Simulation summary

| Compound | System | Theory | Remark | Result |
|---|---|---|---|---|
| Ru(0001) clean surface | reaction RuO4 → RuO3* + O* (dissociative adsorption), surface cell area 1.01 nm² | rev-vdW-DF2//r2SCAN+rVV10 | not checked against measurements | reaction energy relative to the separated reactants, product at the best site found -5.28 eV |
| clean Mo(110) surface | reaction Et2S → C2H5S* + C2H5* (Et2S = diethyl sulfide), 1.12 nm² surface unit cell | RPBE//r2SCAN+rVV10 | not checked against measurements | final-state energy with products adsorbed, relative to reactants at infinite separation -1.93 eV |